First-principles data

DFT (PBEsol) run on tetragonal ZnSnSb₂ (I4̄2d), at 2 gigapascals (remark: without LO-TO splitting) finished: highest Γ-point phonon frequency = 217 cm^-1